DFT results

| crystal | case | method | remark | shortest Ta–Ta bond length [angstrom] | longest Ta–Ta bond length [angstrom] | bond length between surface Ta and adsorbate S [angstrom] |
|---|---|---|---|---|---|---|
| clean (110) surface of tantalum | surface Ta atom (bonded to 10 Ta, and to S of the adsorbate; level with the adsorbate-free surface's top heavy atom; one of 3 alike) beside reacted H2S (split into S (on Ta) and 2 × H (on Ta)), θ = 0.81 nm⁻² | r2SCAN+rVV10 | other products may be lower | 2.77 | 3.52 | 2.42 |